Within DFT-HSE06, a C-for-O substitution in MgO (magnesia) is found to have a nearest-neighbor C-O distance (charge state +6) of 1.28 Å, a displacement of C from the lattice site in charge state +6 of 2.11 Å, a nearest-neighbor C-O distance (charge state +4) of 1.45 Å, a displacement of C from the lattice site in charge state +4 of 1.78 Å, a nearest-neighbor C-Mg distance (charge state +1) of 2.24 Å and a displacement of C from the lattice site in charge state +1 of 0.00 Å.